Q: What does GGA-PBEsol give for the Pd<sub>5</sub>AuIn<sub>6</sub> (001) surface (P2/m, monoclinic) (film thickness 20.9 Å)?
A: The avg. NN distance r<sub>NN</sub> is 2.780 Å, the slab thickness d between the centres of the outermost atoms is 19.02 Å and the shortest interatomic distance d<sub>min</sub> is 2.701 Å.

Task: estimate the r²SCAN result for the Rb<sub>2</sub>TiF<sub>5</sub> (010) surface (Immm, orthorhombic) (film thickness 12.6 Å).
Answer: avg. NN distance r<sub>NN</sub> 2.136 Å, slab thickness d between the centres of the outermost atoms 11.65 Å and shortest interatomic distance d<sub>min</sub> 1.883 Å

Q: What does r²SCAN give for the RuAs<sub>3</sub> (001) surface (P-1, triclinic) (film thickness 19.3 Å)?
A: The avg. NN distance r<sub>NN</sub> is 2.405 Å, the slab thickness d between the centres of the outermost atoms is 18.80 Å and the shortest interatomic distance d<sub>min</sub> is 2.334 Å.

Q: What does r²SCAN give for the (11-20) surface of CoPdSi4 (R-3m) (7.7 Å film)?
A: The avg. NN distance r<sub>NN</sub> is 2.335 Å, the slab thickness d between the centres of the outermost atoms is 6.064 Å and the shortest interatomic distance d<sub>min</sub> is 2.273 Å.

Task: estimate the HSE result for the (001) surface of KHg2AlS4 (I222) (12.7 Å film).
Answer: avg. NN distance r<sub>NN</sub> 2.429 Å, slab thickness d between the centres of the outermost atoms 11.96 Å and shortest interatomic distance d<sub>min</sub> 2.270 Å

Q: What does GGA-PBEsol give for a (010) surface slab of VMo<sub>3</sub> (approximately 9 Å thick, {110} in cubic notation, with tantalum replacing the outermost vanadium)?
A: The avg. NN distance r<sub>NN</sub> is 2.641 Å, the geometric thickness (center to center of the outermost atoms) is 6.659 Å and the first-neighbor distance from a substitutional site to the film's host atoms is 2.726 Å.

Q: What does r²SCAN give for the HfCrSi (010) surface (Pnma, orthorhombic) (film thickness 3.4 Å)?
A: The avg. NN distance r<sub>NN</sub> is 2.308 Å, the slab thickness d between the centres of the outermost atoms is 2.113 Å and the shortest interatomic distance d<sub>min</sub> is 1.905 Å.

Task: estimate the GGA-PBEsol result for the rhombohedral neodymium oxyfluoride (0001) surface (film thickness 13.0 Å).
Answer: avg. NN distance r<sub>NN</sub> 2.375 Å, slab thickness d between the centres of the outermost atoms 11.18 Å and shortest interatomic distance d<sub>min</sub> 2.319 Å

Task: estimate the r²SCAN+D3(BJ) result for a two-dimensional structure of ordered Hf<sub>0.6</sub>Zr<sub>0.4</sub>SSe (Cm, monoclinic) (1 monolayer).
Answer: avg. NN distance r<sub>NN</sub> 2.581 Å, geometric thickness (center to center of the outermost atoms) 3.282 Å, unit cell dimension a 3.710 Å and b-axis length 32.07 Å

Task: estimate the r²SCAN result for the (10-10) surface of LaPdCd (P-62m) (6.6 Å film).
Answer: avg. NN distance r<sub>NN</sub> 2.899 Å, slab thickness d between the centres of the outermost atoms 5.120 Å and shortest interatomic distance d<sub>min</sub> 2.775 Å

Q: What does rVV10 give for a sheet of MnCoSe2 (P-4m2) (2 layers) (remark: doubtful)?
A: The avg. NN distance r<sub>NN</sub> is 2.386 Å, the geometric thickness (center to center of the outermost atoms) is 8.526 Å and the mean interlayer distance is 5.591 Å.

Q: What does r²SCAN give for the VRu<sub>3</sub> (0001) surface (P6<sub>3</sub>/mmc, hexagonal) (film thickness 4.2 Å)?
A: The avg. NN distance r<sub>NN</sub> is 2.424 Å, the slab thickness d between the centres of the outermost atoms is 2.001 Å and the shortest interatomic distance d<sub>min</sub> is 2.424 Å.

Task: estimate the HSE result for the BaSn<sub>2</sub>Te<sub>3</sub> (110) surface (Pmc2<sub>1</sub>, orthorhombic) (film thickness 4.1 Å).
Answer: avg. NN distance r<sub>NN</sub> 2.989 Å, slab thickness d between the centres of the outermost atoms 3.216 Å and shortest interatomic distance d<sub>min</sub> 2.846 Å

Task: estimate the GGA-PBEsol result for the NbWGe<sub>4</sub> (110) surface (C2/m, monoclinic) (film thickness 9.3 Å).
Answer: avg. NN distance r<sub>NN</sub> 2.642 Å, slab thickness d between the centres of the outermost atoms 8.128 Å and shortest interatomic distance d<sub>min</sub> 2.620 Å

Q: What does r²SCAN give for the V<sub>4</sub>Rh (001) surface (C2/m, monoclinic) (film thickness 15.7 Å)?
A: The avg. NN distance r<sub>NN</sub> is 2.475 Å, the slab thickness d between the centres of the outermost atoms is 14.86 Å and the shortest interatomic distance d<sub>min</sub> is 2.384 Å.

Task: estimate the GGA-PBEsol result for the TaCo<sub>6</sub>Al<sub>5</sub> (010) surface (Cmmm, orthorhombic) (film thickness 18.3 Å).
Answer: avg. NN distance r<sub>NN</sub> 2.441 Å, slab thickness d between the centres of the outermost atoms 16.45 Å and shortest interatomic distance d<sub>min</sub> 2.384 Å

Q: What does HSE give for the Ca<sub>2</sub>MgO<sub>3</sub> (11-20) surface (P-3m1, trigonal) (film thickness 4.9 Å)?
A: The avg. NN distance r<sub>NN</sub> is 2.175 Å, the slab thickness d between the centres of the outermost atoms is 3.301 Å and the shortest interatomic distance d<sub>min</sub> is 2.036 Å.

Task: estimate the r²SCAN result for the HfNb<sub>2</sub>MoC<sub>4</sub> (010) surface (C2/m, monoclinic) (film thickness 4.7 Å).
Answer: avg. NN distance r<sub>NN</sub> 2.126 Å, slab thickness d between the centres of the outermost atoms 3.215 Å and shortest interatomic distance d<sub>min</sub> 2.079 Å

Q: What does HSE give for the KLiS (11-20) surface (P6<sub>3</sub>/mmc, hexagonal) (film thickness 6.2 Å)?
A: The avg. NN distance r<sub>NN</sub> is 2.526 Å, the slab thickness d between the centres of the outermost atoms is 4.464 Å and the shortest interatomic distance d<sub>min</sub> is 2.206 Å.

Task: estimate the r²SCAN+D3(BJ) result for a two-dimensional structure of SnAs (tin arsenide) (R3m, rhombohedral) (3 ML).
Answer: avg. NN distance r<sub>NN</sub> 2.631 Å, geometric thickness (center to center of the outermost atoms) 21.61 Å and mean interlayer distance 8.168 Å

Task: estimate the GGA-PBEsol result for the (001) surface of MoInO4 (P21/c) (7.3 Å film).
Answer: avg. NN distance r<sub>NN</sub> 1.889 Å, slab thickness d between the centres of the outermost atoms 7.029 Å and shortest interatomic distance d<sub>min</sub> 1.701 Å

Task: estimate the r²SCAN result for the ScZrRuIn (110) surface (P4mm, tetragonal) (film thickness 4.5 Å).
Answer: avg. NN distance r<sub>NN</sub> 2.744 Å, slab thickness d between the centres of the outermost atoms 2.369 Å and shortest interatomic distance d<sub>min</sub> 2.572 Å

Task: estimate the GGA-PBEsol result for the (010) surface of NbCrTe5 (P21/m) (7.6 Å film).
Answer: avg. NN distance r<sub>NN</sub> 2.670 Å, slab thickness d between the centres of the outermost atoms 7.057 Å and shortest interatomic distance d<sub>min</sub> 2.556 Å

Q: What does HSE give for the ordered In<sub>0.25</sub>Al<sub>0.75</sub>As (11-20) surface (P3m1, trigonal) (film thickness 6.1 Å)?
A: The avg. NN distance r<sub>NN</sub> is 2.455 Å, the slab thickness d between the centres of the outermost atoms is 4.798 Å and the shortest interatomic distance d<sub>min</sub> is 2.403 Å.